DFT results

LaIrSbO in P4/nmm, no. 129, (100)-oriented surface, film thickness 8.4 Å
functional: HSEsol+SOC
work function Φ: 3.59 eV

HfZr2Ti2N5 in I4mm, no. 107, (110)-oriented surface, film thickness 4.4 Å
functional: N12
work function Φ: 2.16 eV

Co2Ni in I4_1/amd, no. 141, (101)-oriented surface, film thickness 10.3 Å
functional: EV93
work function Φ: 3.97 eV

Pd7CuAs2 in I4/mmm, no. 139, (100)-oriented surface, film thickness 7.9 Å
functional: optB88-vdW
work function Φ: 4.71 eV

Hf2V3Fe in P6_3/mmc, no. 194, (10-10)-oriented surface, film thickness 13.3 Å
functional: PBEsol
work function Φ: 3.76 eV

Nb2CSTe in P3m1, no. 156, nanosheet, 1 layer thick
functional: LDA
remark: doubtful
work function Φ: 5.98 eV

YRh2Sn in P6_3/mmc, no. 194, (10-10)-oriented surface, film thickness 7.7 Å
functional: HSE06
work function Φ: 3.67 eV

La6P5S in C2/m, no. 12, (010)-oriented surface, film thickness 18.9 Å
functional: SOGGA
work function Φ: 2.99 eV

Ca2NiCuSn4 in Amm2, no. 38, (010)-oriented surface, film thickness 4.4 Å
functional: r2SCAN+rVV10
work function Φ: 3.59 eV

MoIr3 in P63/mmc, (0001) surface, 8.7 Å film
functional: PBEsol
work function Φ: 5.44 eV

Ge2SnTe4 in C2/m, no. 12, (110)-oriented surface, film thickness 11.6 Å
functional: MS1
work function Φ: 4.78 eV

MoNi3 in P6_3/mmc, no. 194, (10-10)-oriented surface, film thickness 8.7 Å
functional: HSE06
work function Φ: 4.67 eV

Au13Cu2 in P-1, no. 2, (100)-oriented surface, film thickness 9.9 Å
functional: r2SCAN
work function Φ: 5.02 eV

PdCu3 in P6_3/mmc, no. 194, (10-10)-oriented surface, film thickness 9.0 Å
functional: BEEF-vdW
work function Φ: 5.05 eV

Y3Au2Zn in P4/mmm, no. 123, (110)-oriented surface, film thickness 7.5 Å
functional: PBEsol
work function Φ: 3.46 eV

MoPt5Cu4 in P4/mmm, no. 123, (110)-oriented surface, film thickness 5.8 Å
functional: PBEsol
work function Φ: 5.29 eV